Calculated properties

tetragonal Sc$_3$InN$_4$ (110) (space group No. 123), 6.8 Å thin film
functional: LDA
electron affinity: 3.07 eV

orthorhombic Sc$_2$Ta$_2$GaAs (space group No. 22), neutral arsenic monovacancy ($\mathrm{V_{As}}$), supercell of 36 atoms
functional: PBE
mean outward shift of the defect site's first shell of neighbours: -0.035 Å
largest shift of a host atom: 0.083 Å